Cs<sub>2</sub>PdHgICl<sub>5</sub> [I4mm, No. 107]
functional: revTPSS
remark: doubtful: it includes the strain energy of another functional's geometry
excess enthalpy over a mechanical mixture of I4/mmm Cs<sub>2</sub>PdHgCl<sub>6</sub> and I4/mmm Cs<sub>2</sub>PdHgI<sub>6</sub>: 1.648 meV per atom